Computed values

1. a-GaZnO (Ga:Zn = 2:1), Zn atom (bonded to 4 O at 1.88 to 2.02 Å), defect-free, melt-quenched sample 1: r2SCAN with semicore states (remark: such values missed their lab check; a learned potential made the glass) C_Q(⁶⁷Zn) -22.8 MHz